When CePtPO (P4/nmm) (at 4 GPa) is calculated with revTPSS, the density of states within about 0.2 eV of the Fermi level is 1.221 states/eV per atom.